Calculations on SrBi2O(BO3)2 (P6_3/m) with r2SCAN+rVV10 yield an atomic volume of 12.8 Å³/atom.
With DFT-PBEsol, we obtain for hexagonal NbB2 a minimum eigenvalue of the electron-phonon resistivity tensor ρe-ph at 300 K of 8.35 μΩ-cm, a maximum-to-minimum directional resistivity ratio of 1.04, an electron-phonon resistivity at 77 K in the Ziman approximation of 0.71 μΩ-cm, a temperature coefficient of the phonon-limited resistivity at 300 K of 0.450 % per K, an electron mean free time in the Drude model at 300 K of 7.9 fs and a ħω_p (PBEsol) of 8.53 eV.
With Boltzmann equation in r2SCAN, we obtain for AgMg2InS4 (Pmn2_1) (temperature: 300) a mean κ_lat at T = 300 K obtained by solving the phonon Boltzmann equation with r2SCAN force constants of 2.46 W m-1 K-1, a smallest principal value of the lattice thermal conductivity tensor at 300 K from the Boltzmann transport equation with r²SCAN of 2.04 W m-1 K-1, a highest-to-lowest directional ratio of lattice thermal conductivity κl at 300 K obtained by solving the BTE with r2SCAN force constants of 1.41, a mean ratio of phonon line width to phonon frequency at 300 K (DFT-BTE, r2SCAN) of 2.28 % and a wave-like tunneling fraction of the lattice thermal conductivity at 300 K from the Boltzmann transport equation with r2SCAN of 5.90 %.
With DFT-r2SCAN, we obtain for the (110) facet of Cu3AsSe2S2 (Pmn2_1) a surface energy per unit area of 0.24 J m⁻².
Calculations on TbAgO2 (R-3m) with DFT-HSE06 yield a largest principal value of the lattice thermal conductivity tensor at 300 K (HSE06, phonon BTE) of 22.12 W m-1 K-1 and a relative increase in HSE06 κph at T = 300 K with all elements monoisotopic of 0.8 %.
Calculations on PtInGe (P4/nmm) with r2SCAN+rVV10 yield a ρ of 10.74 g/cc, a formation energy ΔEcp relative to the most competing phases of 23 meV/atom, a cohesive energy per atom of 4.70 eV per atom and a D(EF) of 0.32 per eV per atom.
Calculations on Nd3GaO6 (Cmc2_1) with DFT-r2SCAN yield a bulk modulus of 137 GPa.
Calculations on the (11-20) facet of SmPdZn (P-62m) with DFT-r2SCAN yield a surface energy per unit area of 1.19 J m⁻².
With DFT-r2SCAN, we obtain for Ba2O (P4/nmm) a lowest plasma energy ħω_p over all polarisations of 0.67 eV, a median-to-maximum ratio of the plasma frequencies along the three principal axes of 1, a solar absorptivity of a planar surface of 55 %, a daylight transmittance at a film thickness of 10 nm of 59 %, a quasi-static Q_LSPR (−ε1/ε2) at 633 nm of 0.00 and a 633 nm reflectivity of 37 %.
With r2SCANh, we obtain for CaB2O4-I a magnetic moment of 0.00 Bohr magnetons per atom.
With r2SCAN+rVV10, we obtain for BaAl2Se4 (Cccm) a heat of formation of -1.52 eV per atom.
As measured, Sr3Al2O6 (Pa-3) has a band gap of 6.3 eV. Calculations on Sr3Al2O6 (C2/c) with DFT-HSE06 yield a computed direct band gap of 5.07 eV, a computed band gap including spin-orbit coupling of 5.07 eV, a ρ of 4.28 g/cc and a formation energy ΔEcp relative to the most competing phases of 53 meV/atom.